Calculated properties

* non-crystalline InGaZnO4, O atom (bonded to 2 In and 1 Ga; 3.62 Å from the defect) at interstitial H (charge +1; as a hydroxyl; nearest metals Zn at 2.3 Å, Ga at 2.4 Å, Zn at 2.8 Å, In at 3.0 Å and Ga at 3.1 Å): HSE06 on r²SCAN geometries (remark: such values missed their lab check; a learned potential made the glass; the structure isn't a minimum in HSE06; includes a lasting rearrangement of the glass) quadrupole coupling C_Q of ¹⁷O 4.19 MHz
* a-In–Ga–Zn–O with cation ratio In:Ga:Zn = 4:1:1, O atom (bonded to 1 In, 1 Ga and 2 Zn; 2.64 Å from the defect) at an O vacancy (charge +2; the missing O was bonded to 3 In and 1 Ga; nearest metals In at 2.2 Å, Ga at 2.2 Å, In at 2.4 Å, In at 2.7 Å and Zn at 3.0 Å): r2SCAN (remark: such values missed their lab check; a learned potential made the glass; includes a lasting rearrangement of the glass) quadrupole coupling C_Q of ¹⁷O 3.73 MHz, field-gradient asymmetry η 0.43
* amorphous InGaO_x (In/Ga = 3/1), O atom (bonded to 3 In and 1 Ga; to 2 In and 1 Ga without the defect; 3.61 Å from the defect) at interstitial H (charge +1; as a hydroxyl; nearest metals In at 2.7 Å, In at 2.8 Å, In at 2.8 Å, In at 3.0 Å and In at 3.0 Å): r2SCAN (remark: such values missed their lab check; a learned potential made the glass; includes a lasting rearrangement of the glass) quadrupole coupling C_Q of ¹⁷O 3.78 MHz, field-gradient asymmetry η 0.55
* a-In–Ga–Zn–O with cation ratio In:Ga:Zn = 2:1:1, O atom (bonded to 3 In and 1 Zn; 2.69 Å from the defect) at interstitial H (charge -1; as H on metal; nearest metals Zn at 1.7 Å, Zn at 1.7 Å, In at 2.5 Å, Ga at 3.0 Å and Zn at 3.2 Å): LAK on r²SCAN geometries (remark: such values missed their lab check; a learned potential made the glass; usually not the lowest form at this charge) quadrupole coupling C_Q of ¹⁷O 1.04 MHz
* a-In–Ga–Zn–O with cation ratio In:Ga:Zn = 2:1:2, O atom (bonded to 1 In, 1 Ga and 2 Zn; 3.66 Å from the defect) at interstitial H (charge -1; as H on metal; nearest metals Ga at 1.6 Å, Ga at 2.1 Å, Zn at 2.9 Å, Ga at 3.2 Å and Ga at 3.2 Å): LAK on r²SCAN geometries (remark: such values missed their lab check; a learned potential made the glass; usually not the lowest form at this charge) quadrupole coupling C_Q of ¹⁷O 3.77 MHz
* a-In–Ga–Zn–O with cation ratio In:Ga:Zn = 5:1:6, O atom (bonded to 2 In and 1 Ga; 3.89 Å from the defect) at an O vacancy holding two H (charge +2; as one H on metal and a hydroxyl; the missing O was bonded to 1 In and 3 Zn; nearest metals Zn at 1.8 Å, In at 2.0 Å, Zn at 2.4 Å, Zn at 2.4 Å and In at 3.6 Å): r2SCAN (remark: such values missed their lab check; a learned potential made the glass; includes a lasting rearrangement of the glass) quadrupole coupling C_Q of ¹⁷O 2.38 MHz, field-gradient asymmetry η 0.71
* amorphous InGaO_x (In/Ga = 2/1), O atom (bonded to 1 In and 2 Ga; 2.89 Å from the defect) at interstitial H (charge -1; as H on metal; nearest metals Ga at 1.5 Å, Ga at 2.6 Å, Ga at 2.9 Å, In at 2.9 Å and In at 3.3 Å): r2SCAN (remark: such values missed their lab check; a learned potential made the glass; usually not the lowest form at this charge; includes a lasting rearrangement of the glass) quadrupole coupling C_Q of ¹⁷O 6.01 MHz, field-gradient asymmetry η 0.28
* amorphous In-Ga-Zn oxide (In:Ga:Zn = 10:1:1), O atom (bonded to 2 In and 1 Ga; 3.75 Å from the defect) at interstitial H (charge -1; as a hydroxyl; nearest metals In at 2.4 Å, In at 2.5 Å, In at 2.5 Å, In at 2.6 Å and In at 3.1 Å): r2SCAN (remark: such values missed their lab check; a learned potential made the glass; it may ionize in a larger cell; metals trap two of the electrons, and in HSE06 such forms are almost never as stable as charge +1; includes a lasting rearrangement of the glass) quadrupole coupling C_Q of ¹⁷O 5.12 MHz, field-gradient asymmetry η 0.41
* a-In–Ga–Zn–O with cation ratio In:Ga:Zn = 1:3:2, O atom (bonded to 3 Ga at 1.86 to 1.99 Å), defect-free, quenched sample 3: r²SCAN with semicore states (remark: such values missed their lab check; a learned potential made the glass) quadrupole coupling C_Q of ¹⁷O 4.70 MHz
* a-In–Ga–Zn–O with cation ratio In:Ga:Zn = 1:1:2, O atom (bonded to 1 In and 2 Zn; 3.50 Å from the defect) at an O vacancy (charge 0; the missing O was bonded to 1 In and 3 Zn; nearest metals In at 1.6 Å, Zn at 1.8 Å, Zn at 2.3 Å, Zn at 2.4 Å and Ga at 3.6 Å): HSE06 on r²SCAN geometries (remark: such values missed their lab check; a learned potential made the glass) quadrupole coupling C_Q of ¹⁷O 4.53 MHz
* a-In–Ga–Zn–O with cation ratio In:Ga:Zn = 5:1:3, O atom (bonded to 2 In, 1 Ga and 1 Zn; 3.07 Å from the defect) at an O vacancy holding one H (charge -1; as H on metal; the missing O was bonded to 2 In, 1 Ga and 1 Zn; nearest metals In at 1.8 Å, In at 1.9 Å, In at 2.7 Å, In at 3.3 Å and Ga at 3.6 Å): HSE06 on r²SCAN geometries (remark: such values missed their lab check; a learned potential made the glass; it may ionize in a larger cell; metals trap two of the electrons, and in HSE06 such forms are almost never as stable as charge +1) quadrupole coupling C_Q of ¹⁷O -3.68 MHz
* a-In–Ga–Zn–O with cation ratio In:Ga:Zn = 2:1:3, O atom (bonded to 3 In and 1 Zn; 3.10 Å from the defect) at an O vacancy (charge 0; the missing O was bonded to 1 In, 1 Ga and 2 Zn; nearest metals Ga at 1.7 Å, In at 1.9 Å, Zn at 2.0 Å, Zn at 2.6 Å and Ga at 2.8 Å): LAK on r²SCAN geometries (remark: such values missed their lab check; a learned potential made the glass; it may ionize in a larger cell) quadrupole coupling C_Q of ¹⁷O 2.71 MHz